Computed values

CaSnS2 (P4/nmm) (relaxed from P21/m) was studied in HSE06 hybrid DFT, where its V/N equals 24 Å^3/atom.

Within PET-OMAD-S (machine-learned potential), ZrTi2PdSi4 (Pm) (under biaxial strain of +0.8% in the (010) plane) is found to have a V/N of 15 Å^3/atom.